{"compound": "InGaZnO4", "space_group": "P2/m", "system": "Li on Zn's site, Ga and Zn ordered in rows, charge 0, spin 1/2, about C1 symmetry, nucleus: O with 1 Li at 1.95 Å and 3 In at 2.13 to 2.14 Å, 2.84 Å from the atom with the most spin", "method": "HSE", "Np↑ − Np↓ in the atom's PAW sphere [electrons]": 0.030}
{"compound": "hydroxylated monoclinic ZrO2(-111) with 4.5 bridging OH nm⁻²", "system": "reaction O-[C3H9Si]* + HfCl4 → O-HfCl3* + [C3H9Si]Cl at a full inhibitor layer of (dimethylamino)trimethylsilane (bound by SiMe3(NMe2) + H* → SiC3H9* + C2H7N; 3.0 per nm²), 1.33 nm² supercell", "method": "optB88-vdW//r²SCAN+rVV10", "remark": "not checked against measurements", "final-state energy with products adsorbed, relative to reactants at infinite separation [eV]": -0.52, "net reaction energy with reactants and products at infinite separation [eV]": -0.73}
{"compound": "wurtzite-type Zn0.67Mg0.33O containing Sn at 2.08% of cation sites and charge-balancing cation vacancies at 2.08% of cation sites", "system": "zero stress, one Zn30Mg16SnO48 special quasirandom structure (SQS)", "method": "r²SCAN+rVV10", "cell volume per cation [Å³]": 23.47, "axial ratio": 1.558, "average internal cell parameter u, in units of c": 0.3945}
{"compound": "bixbyite indium oxide", "system": "Bi substituting for In (Bi_In), In site type: 6 × O at mean 2.19 Å, spin polarization 1 μB at q = +1 and 0 μB at q = 0", "method": "r²SCAN", "remark": "such energies were too low in their lab check", "E_opt (vertical), electron photoionization to the conduction band from charge 0 [eV]": 1.18}
{"compound": "Cp adsorbed on Al/Ni-terminated NiAl(110) precovered with 2.4 Ni(Cp) per nm²", "system": "1.64 nm² cell", "method": "optB88-vdW//rev-vdW-DF2", "remark": "the same calculation in rev-vdW-DF2 missed its lab check on clean surfaces", "formation energy ΔEf with respect to gaseous CH4 and H2 [eV]": 5.95}
{"compound": "silicon (100) surface in the 2×1 reconstruction with one fluorine atom at each end of every dimer", "system": "etch step (*Si)2(*SiF)CF + HF(g) → (*Si)(*SiF)CHF + *SiF (HF breaking the C-Si back bond; C in place of the reacting Si atom), 1.18 nm² surface cell", "method": "RPBE//r²SCAN+rVV10", "remark": "not checked against measurements", "ΔE_ads prior to reaction (< 0 when bound) [eV]": 0.01, "reaction energy from separated reactants to product [eV]": -0.32}
{"compound": "OSG (SiCOH) with two methyl groups per three Si atoms (modeled as Si27C18O45H54)", "system": "reaction Si-CH3 + HBr → Si-Br + CH4 of one molecule with one Si-CH3 bond, lowest-lying among such bonds considered", "method": "r²SCAN on r²SCAN+rVV10 geometries", "remark": "the same calculation in r2SCAN+rVV10 missed its lab check on reaction energies; the glass is a bond-switching model", "reaction energy (relative to the gas-phase molecule and pristine glass, by-product in the gas phase, negative if exothermic) [eV]": -1.07}
{"compound": "the gas-phase dissociative ionization e⁻ + MeNHNH2 → CH3NHNH + H⁺ + 2 e⁻", "system": "parent molecule: methylhydrazine", "method": "B2GP-PLYP-D3(BJ)//ωB97X-D3(BJ)", "remark": "this method's mean absolute error is over its lab check's limit", "thermochemical threshold at 0 K [eV]": 16.89}
{"compound": "single-layer AlTe with a GaSe-type structure stacked on polar single-layer α-In2Se3", "system": "1×1 on 1×1 cells, the polar layer strained to fit, as the polar layer's dipole switches from away from GaSe-type AlTe to toward it", "method": "rev-vdW-DF2", "remark": "not checked against measurements", "ΔE per unit area [meV/Å²]": 1.87, "change in the electric potential rise from the lower to the upper vacuum region [V]": 2.006, "change in the mean electrostatic potential at GaSe-type AlTe's atoms relative to the polar layer's [V]": 0.907}
{"compound": "SiH3I adsorbed on the Si-terminated NbSi2(10-12) surface", "method": "optB88-vdW//rev-vdW-DF2", "remark": "the same calculation in rev-vdW-DF2 missed its lab check; some starts fell apart, so it may be short-lived", "chemisorption or physisorption energy (negative if bound) [eV]": -0.53, "formation energy (gas-phase references: SiH4, HI, H2) [eV]": -1.20}
{"compound": "clean Ru(0001) surface", "system": "Ni atom (in C3NiO3; bonded to 3 C, and to 3 Ru of the surface) of the adsorbed product of the step Ni(CO)4 → Ni(CO)3* + CO*, adsorbate coverage of 0.99 per nm²", "method": "r²SCAN+rVV10", "remark": "the product may have lower forms", "minimum Ni–C bond length [Å]": 1.75, "largest bonded Ni–C distance [Å]": 2.11, "shortest Ni–Ru_surf bond distance [Å]": 2.41, "longest Ni–Ru(surf) bond length [Å]": 2.56, "Δz above the uppermost heavy atom of the adsorbate-free surface [Å]": 2.0}
{"compound": "aluminum in place of an nickel atom in amorphous Ni50Ta50", "system": "sample mean, one value per site", "method": "r²SCAN", "remark": "not checked against measurements; a learned potential made the glass; only 2 sites gave a value; sites were chosen for an easy hop of the host's atom", "vacancy binding energy, Eb, with a neighbouring Ni vacancy (positive if attractive) [eV]": -0.17, "migration energy for exchange with a neighbouring Ni vacancy [eV]": 1.65}
{"compound": "zinc-blende silicon carbide", "system": "Au substituting for Si (Au_Si), neutral defect with 3 unpaired electrons", "method": "r²SCAN", "on-site IFC of Au (isotropic) [eV/Å²]": 12.6}
{"compound": "β-Si3N4(0001) with 6.0 NH2/nm² and 6.0 NH/nm²", "system": "band of the rock of NH2 bonded to Si (the 2nd highest in wavenumber of 3 such; one mode per cell) at the reacting site after the step N-H* + Hf(NMe2)4 → N-Hf(NMe2)3* + HNMe2, cell area 1.5 nm²", "method": "GGA-PBEsol", "remark": "not checked against measurements; the product may have lower forms; less sure, as it couples to atoms that were held", "infrared intensity I⊥ (per cell, field perpendicular to the surface plane) [km/mol]": 3.4}
{"compound": "isolated Be⁰–Se⁰ atom pair", "system": "lowest-lying state found, measured from the free-atom dissociation limit", "method": "scalar-relativistic PBE0", "remark": "not checked against measurements", "interaction potential at an internuclear distance of 0.35 Å [eV]": 812.8, "interaction potential at an internuclear distance of 0.4 Å [eV]": 593.6, "interaction potential at an internuclear distance of 0.45 Å [eV]": 434.8, "interaction potential at an internuclear distance of 0.5 Å [eV]": 320.0, "interaction potential at an internuclear distance of 0.6 Å [eV]": 180.0, "interaction potential at an internuclear distance of 0.7 Å [eV]": 107.6}
{"compound": "second transition state in the aqueous cleavage of the Zn-O bond of Zn(OH)(H2O)2-OGa(OH)2(H2O) (a cluster model of an oxide of In, Ga, Zn or Sn, such as IGZO or ITO) by HF", "system": "3 further explicit waters, etchant at 1 mol/L, a path on which the metal first binds the new group; at this point: Zn-O breaks", "method": "ωB97M-V/SMD//B3LYP-D4", "Wiberg bond index of the Zn–O bond to the leaving group": 0.03, "IAO charge on the central Zn atom [e]": 1.58, "IAO partial charge of the leaving oxygen atom [e]": -0.91}